As measured, GeO2 (amorphous) has an optical gap of 5.63 eV. When tetragonal germanium dioxide in #141 is calculated with GW (G0W0@PBE), the calculated band gap is 4.03 eV.
We ran HSE06 on TlBiTeSe in C2/m and found that its calculated band gap is 0.70 eV.